With r2SCAN+rVV10, we obtain for initially bare GaN(10-10), after adsorbing 1.0 HBr per nm² (0.99 nm² cell) (remark: from a provisional projection) a mean ICOHP for Br-Ga pairs where the added Br binds to 1 Ga of -6.51 eV and an ICOBI bond index of the Br–Ga bonds, averaged over added Br with Ga coordination number 1 of 0.90.